With DFT-r2SCAN, we obtain for a Ga atom (bonded to 5 O and 1 H; to 5 O without the defect; 1.83 Å from the defect) at interstitial H (charge -1; as H on metal; nearest metals Zn at 1.6 Å, Ga at 1.8 Å, Ga at 2.4 Å, Ga at 2.8 Å and Ga at 2.9 Å) in amorphous In-Ga-Zn oxide (In:Ga:Zn = 1:4:1) (remark: not checked against measurements; a learned potential made the glass; usually not the lowest form at this charge; includes a lasting rearrangement of the glass; without the cell's charged background, about 0.2 eV higher per unit of positive charge; with the core hole its sign may differ) a Ga 1s binding energy shift in the initial-state approximation, relative to the Ga mean in the pristine film of -0.02 eV and a Ga 1s binding energy shift in the initial-state approximation, relative to the same atom without the defect of -0.36 eV.
With DFT-r2SCAN, we obtain for a Ga atom (bonded to 4 O; 3.51 Å from the defect) at an O vacancy holding two H (charge +2; as one H on metal and a hydroxyl; the missing O was bonded to 2 In and 2 Ga; nearest metals Ga at 1.9 Å, Ga at 2.4 Å, In at 2.5 Å, In at 3.0 Å and In at 3.4 Å) in amorphous multicomponent oxide with In, Ga and Zn cations in a mole ratio of 2:3:1 (remark: not checked against measurements; a learned potential made the glass; without the cell's charged background, about 0.2 eV higher per unit of positive charge; with the core hole its sign may differ) a Ga 1s binding energy shift in the initial-state approximation, relative to the Ga mean in the pristine film of 0.20 eV and a Ga 1s binding energy shift in the initial-state approximation, relative to the same atom without the defect of -0.05 eV.